First-principles data

1. C dangling bond with three Si neighbors and an added F atom near the polar 4H-SiC/SiO$_2$ interface in model 3, 0.9 Å into the 4H-SiC from interface 2, the C face, (000-1), of 4H-SiC against SiO2: TASK (remark: one site in one model; a lower structure may be missing; a nearby site is lower; a lower state of another sort isn't counted; includes a wider rearrangement of the stack; the same calculation in HSE06 missed its lab check) 0/-2 trap level above the valence band edge of 4H-SiC 2.45 eV